DFT results

## vapor-phase conversion of Co(CH2CHCH2)(CO)3 and BH3 into CoH(CO)3 and BH2CH2CHCH2 by exchange of ligands
transition-state theory with Eckart tunneling on r²SCAN-D4//ωB97X-D3(BJ) results
remark: not checked against measurements
log10(k∞/cm³ molecule⁻¹ s⁻¹) at 100 °C: -21.8
log10(k∞/cm³ molecule⁻¹ s⁻¹) at 200 °C: -20.0
log10(k∞/cm³ molecule⁻¹ s⁻¹) at 300 °C: -18.8
log10(k∞/cm³ molecule⁻¹ s⁻¹) at 400 °C: -18.0

## aminated monoclinic HfO2(001), with 3.8 bridging NH2 and 3.8 bridging OH per nm², O atom (in C5H7O2; bonded to C, and to 2 Hf of the surface) of reacted acetylacetone (enol) (split into C5H7O2 (on Hf) and H (on N)), coverage 0.95 per nm²
r²SCAN ΔSCF on r²SCAN+rVV10 geometries results
remark: its lab check passed, but had no case like this; the surface is metastable, as it has a lower form; other products may be lower
binding energy Eb of the oxygen 1s level with respect to the vacuum level of the surface without adsorbates (calibrated to one measured line): 536.65 eV
oxygen 1s core-electron binding energy shift (ΔCEBE) from the same level in the substrate: 1.94 eV
initial-state contribution to the O 1s core-level shift relative to the substrate peak: 1.28 eV
final-state (screening) contribution to the O 1s binding energy shift from the substrate line: 0.66 eV

## HfCp2Me2 adsorbed on hydroxylated monoclinic ZrO2(-111), with 4.5 bridging OH per nm², molecular adsorption, coverage 0.75 nm⁻²
r²SCAN+rVV10 results
remark: a bond of the surface opens
Bader net charge on the adsorbed molecule or its fragments: 0.05 e
E_vac(after adsorption) − E_vac(before adsorption): -0.58 eV

## Pca2₁ ZrO2 with Gd on 3.12% and Ta on 3.12% of the cation sites, zero stress, single Zr30GdTaO64 SQS cell, homogeneous polarization switching with polar and spacer layers interchanged
r²SCAN+rVV10 results
mean anion shift relative to the cation sublattice: 0.575 Å
mean effective charge of an anion over its switching displacement: -1.97 e